r2SCAN run on monoclinic Y₂NiF₈ in C2/m, neutral F vacancy defect (Vac(F)) (next to 1 Ni and 1 Y), periodic cell with 33 atoms (remark: doubtful) finished: calculated largest energy gap near the Fermi level = 0.809 eV
PET-OMat-S (machine-learned potential) run on Cu6Al in R-3m, (11-20) surface, 3.9 Å film finished: surface energy γ = 1.55 J m⁻²
r2SCAN run on trigonal BeCdZnTe₃ in P3m1, (112̄0) slab, 6.4 Å slab finished: ionization potential = 5.59 eV
LAK run on BaIr2Ga3 in Cmcm, In substituting for Ga (6-fold site), 1 in 12 finished: DOS within ~0.4 eV of E_F = 0.401 states/eV per atom